an O vacancy in amorphous In-Ga-Zn oxide (In:Ga:Zn = 1:1:2) was studied in HSE06 hybrid DFT (remark: a learned potential made the glass; probably too shallow; leaves out levels buried in the valence band; some of its traps are shallow in r2SCAN, and may ionise in a larger cell), where its site-to-site standard deviation of the filled Kohn-Sham defect level, q = 0 equals 0.34 eV.
YAu2Si2 [I4/mmm] (monocrystalline with (100) top facet, current flow in the plane of that facet and normal to [010], zero surface specularity) was studied in r2SCAN + a Boltzmann size-effect model (remark: not checked against measurements; its bulk resistivity comes from a calculation that missed its lab check), where its film resistivity ρ at t = 5 nm, T = 295 K equals 30.9 micro-ohm cm, its film resistivity ρ at t = 10 nm, T = 295 K equals 24.5 micro-ohm cm and its film resistivity ρ at t = 20 nm, T = 295 K equals 21.0 micro-ohm cm.
the gas-phase DEA reaction PtOF2 + e⁻ → PtF2 + O⁻ was studied in PBE0-D3(BJ)//ωB97X-D3(BJ) (remark: not checked against measurements), where its thermodynamic energy threshold E_thr at 0 K equals 1.11 eV.
Within ωB97M-V/SMD//B3LYP-D4 with 12 explicit outer waters, the water-solvated [Zn(HCO3)(OH)(H2O)4] complex (octahedral, singlet, ligand bound by 1 O, protonated at O; ligand, in any protonation state: carbonate) is found to have a combined IAO charge of all outer-sphere H2O molecules of 0.10 e.
Within DD-PBE0 on HSE06 geometries, a substitutional aluminum impurity at the silicon site paired with hydrogen in an interstitial position (Al(Si)–H(i)) in 4H-silicon carbide [P63mc] (4H polytype, charge -1, spin 1/2, on the quasi-cubic site of Si, about Cs symmetry, nucleus: C with 4 Si at 1.88 to 1.91 Å, 2.3 Å from the atom with the most spin) (remark: this charge is never the stable one) is found to have a ¹³C Fermi contact term a of 16.9 MHz, a dipolar part of the ¹³C hyperfine interaction, (A∥ − A_iso)/2 of 3.74 MHz and a Voronoi atomic spin population ρ of 0.034 electrons.
Within optB88-vdW//rev-vdW-DF2, cyclo[CCCHCH(O)CHCH]* → CCHCH(O)CHCHC* on Ru(10-15) (remark: the same calculation in rev-vdW-DF2 missed its lab check) is found to have a transition-state energy relative to the adsorbed reactant of 0.90 eV.
Within ωB97M-V//ωB97X-D3(BJ), gaseous YOCl (name: chlorooxoyttrium) is found to have an Y 5s character of the added electron's orbital in the geometry-optimised anion of 62 %, an Y 4d character of the added electron's orbital in the geometry-optimised anion of 8 %, a fraction of the relaxed anion's excess-electron orbital outside the occupied free-atom shells of 26 % and an excess-electron orbital RMS radius (optimised anion) of 2.6 Å.
SiMe3(NMe2) adsorbed on bare NiSi(010), in the setting Pnma, whose b is the shortest axis (coverage 0.89 per nm², intact) was studied in r2SCAN+rVV10 (remark: the thin slab distorts; the surface is metastable, as it has a lower form), where its shortest bond length between an N atom of the adsorbate and an Si atom of the surface equals 2.02 Å, its largest change in d(Si–N) from the free to the adsorbed molecule equals 0.130 Å, its largest change in d(C–N) from the free to the adsorbed molecule equals 0.045 Å and its largest change in d(Si–C) from the free to the adsorbed molecule equals -0.025 Å.
Y-Ta co-doped m-ZrO2 (P21/c), 3.12 cat% Y and 3.12 cat% Ta (fully relaxed, single Zr30YTaO64 SQS) was studied in DFT (PBEsol) (remark: not checked against measurements), where its energy relative to the polar orthorhombic Pca2_1 phase equals -50.0 meV per formula unit.
An aluminum antisite on the scandium site (Al(Sc)) in ScAl [Pm-3m] was studied in LAK + defect scattering theory (remark: not checked against measurements; may not be converged with the cell's size), where its residual resistivity per atomic percent in the dilute limit equals 9.42 μΩ cm per at.%.
ZrNiSb [Pnma] (structure optimized with r2SCAN, axes chosen so that c > a > b) was studied in HSE06 + Boltzmann transport with a constant relaxation time (remark: the same calculation in r2SCAN missed its lab check on Hall coefficients for a constant mean free path), where its ordinary Hall coefficient for B ∥ a and ωcτ ≪ 1 at 295 K (RH < 0 for electrons) equals 7.83 ×10⁻¹⁰ m³/C, its normal Hall coefficient at 295 K (low field along b, negative for n-type conduction) equals 3.76 ×10⁻¹⁰ m³/C, its weak-field ordinary Hall constant at 295 K for a c-axis field (positive if hole-like) equals 6.44 ×10⁻¹⁰ m³/C and its direction-averaged ordinary low-field Hall coefficient RH at 295 K (negative for electrons) equals 6.01 ×10⁻¹⁰ m³/C.
Within rev-vdW-DF2, a 4-layer MoSe2 van der Waals homostructure in AbA-CaC-AcA-CaC registry (stacking listed bottom to top, anions in uppercase) (remark: not checked against measurements) is found to have an interlayer distance between the facing atomic planes of layers 1 and 2 from the bottom of 3.156 Å, an interlayer distance between the facing atomic planes of layers 2 and 3 from the bottom of 3.165 Å and an interlayer distance between the facing atomic planes of layers 3 and 4 from the bottom of 3.163 Å.
substitutional N at the Al site 4.3 Å below the Al/Rh-terminated RhAl(110) surface (off-site relaxation of N) was studied in rev-vdW-DF2 (remark: this method missed its lab check on pure metals), where its E_subst for N replacing Al, with μ(N) = E(NH3, gas) − (3/2)E(H2, gas) and μ(Al) = E(solid Al) per atom equals 5.68 eV.
Hydrogen in an interstitial position (H(i)) in fluorite calcium fluoride was studied in r2SCAN with HSE06 band edges (remark: the host's gap may be too narrow), where its (+1/−1) defect level above the top of the valence band equals 5.87 eV and its (+1/−1) defect level below the bottom of the conduction band equals 3.58 eV.
Within rev-vdW-DF2//r2SCAN+rVV10, the reaction O-[C5H13O2Si]* + Mo(NtBu)2(NMe2)2 → O-Mo(NtBu)2(NMe2)* + [C5H13O2Si]NMe2 (Mo(NtBu)2(NMe2)2 = bis(tert-butylimido)bis(dimethylamido)molybdenum) at a full inhibitor layer of trimethoxy(propyl)silane (bound by Si(nPr)(OMe)3 + H* → SiC5H13O2* + CH4O; 2.8 per nm²), less one molecule per cell, on amorphous SiO2 with 4.1×10¹⁴ OH/cm² (1.45 nm² surface unit cell) (remark: not checked against measurements; one patch of a glass that a learned potential made; the separated products may be too high; the slab has a lower form) is found to have an overall reaction energy, separated reactants to separated products of 0.71 eV.
Within r2SCAN+rVV10, NaCl-type Al0.67Sc0.33N with calcium substituting for 18.8% of the cations and charge-balancing vacancies at 6.25% of the nitrogen positions (fully relaxed, single Al23Sc16Ca9N45 SQS) (remark: not checked against measurements) is found to have a cell parameter a of 4.457 Å.
Within r2SCAN+rVV10, polar orthorhombic (Pca21) Hf0.5Zr0.5O2 with Mg on 3.12% of the cation sites and compensating vacancies on 1.56% of the O sites (in-plane lattice fixed to the polar phase's (111) plane at 0% biaxial strain, most stable orientation of this phase, one Zr16Hf15MgO63 special quasirandom structure) (remark: not checked against measurements) is found to have a total energy relative to the ferroelectric orthorhombic (Pca2_1) film of 0.0 meV per formula unit.
Within ωB97M-V//ωB97X-D3(BJ), the gas-phase dissociation SiH2Et⁻ → SiHEt⁻ + H (remark: not checked against measurements) is found to have a 0 K dissociation energy of 3.35 eV.
Within HSE06 on r2SCAN geometries, an O atom (neighbours Ga at 1.89 Å (which has 3 O), Ga at 1.93 Å (5 O), Ga at 1.94 Å (4 O); 2.62 Å from the defect) at an O vacancy holding one H (charge 0; as H on metal; the missing O was bonded to 3 Ga; nearest metals Ga at 1.8 Å, Ga at 1.9 Å, Ga at 2.2 Å, Ga at 3.3 Å and In at 3.9 Å) in a-InGaO (In:Ga = 1:5) (remark: not checked against measurements; a learned potential made the glass; the structure isn't a minimum in HSE06; this form is never the stable one in HSE06) is found to have an isotropic hyperfine interaction constant of the ¹⁷O nucleus of -92.0 MHz, a smallest-magnitude principal value of the ¹⁷O hyperfine tensor of -82.0 MHz, an intermediate-magnitude principal value of the ¹⁷O hyperfine tensor of -83.0 MHz and a largest-magnitude principal value of the ¹⁷O hyperfine tensor of -110 MHz.
Within r2SCAN meta-GGA, tetragonal (P42/nmc) ZrO2 with N on 1.56% of the anion sites and F on 1.56% of the anion sites (Zr32O62NF supercell, cell shape and volume relaxed to zero stress) (remark: not checked against measurements) is found to have a direction-averaged optical permittivity of 5.09.
An O atom (bonded to 3 Hf at 2.04 to 2.21 Å; 5.0 Å from the defect's centre; 4.3 Å into the amorphous HfO2 from the interface) at an O vacancy (charge +1; spin moment 1 μB; 1.7 Å into the amorphous HfO2 from the interface) in a stack of amorphous HfO2 film on amorphous Al2O3 was studied in HSE06 ΔSCF (remark: atoms' shifts narrowly missed their lab check; one small model of the interface; the mean of any spin-split line; includes a wider rearrangement of the stack; the carrier is trapped on other atoms nearby), where its O 1s XPS peak shift toward higher binding energy from the average position inside the amorphous HfO2 before the defect is introduced equals 0.56 eV.
An In atom (neighbours O at 2.04, 2.11, 2.12, 2.15 and 2.26 Å; nearest metal Ga at 2.93 Å; 4.78 Å from the defect) at an O vacancy (charge +1; the missing O was bonded to 2 In and 1 Zn; nearest metals In at 2.1 Å, In at 2.3 Å, Zn at 2.3 Å, In at 3.0 Å and In at 3.2 Å) in amorphous multicomponent oxide with In, Ga and Zn cations in a mole ratio of 2:1:3 was studied in HSE06 on r2SCAN geometries (remark: a learned potential made the glass; this form is never the stable one in HSE06), where its s-like net spin within the atom's PAW radius equals 0.005 electrons, its atomic p spin population (PAW sphere) equals 0.003 electrons and its d contribution to the atomic spin moment inside the PAW sphere equals 0.000 electrons.
the gas-phase dissociation GeMeBr → GeMe + Br was studied in CCSD(T)//ωB97X-D3(BJ) (remark: not checked against measurements), where its dissociation energy at 0 K equals 3.53 eV.
Al(N(CH3)2)2 adsorbed on Al-terminated RuAl(100) was studied in optB88-vdW//rev-vdW-DF2 (remark: the same calculation in rev-vdW-DF2 missed its lab check), where its formation energy taking Al(s), CH4(g), NH3(g) and H2(g) as the reference states equals 1.21 eV.